DFT results

900 °C-grown Si_(1−x)Ge_x:B (x = 5%, B concentration 10^18.5 cm⁻³) | VASP (PBEsol with hybrid band edges) (remark: an upper limit) | log10 of the compensating charge per cm³ 12
400 °C-grown Si_(1−x)Ge_x:Ga (x = 41%, Ga concentration 10^20 cm⁻³) | VASP (PBEsol) (remark: an upper limit) | log10 of the compensating charge per cm³ 12
B-doped diamond (C) grown at 1700 °C with a dopant concentration of 10^19.3 cm⁻³ | HSE (25% exact exchange, 33% in cubic BN) defect energies in mass action (remark: an upper limit) | log10 of the compensating charge per cm³ 12
Na-doped SnS (10^18.63 cm⁻³) grown at 300 °C with an anion share of 1 | VASP (PBEsol) (remark: an upper limit) | log10 of the compensating charge per cm³ 12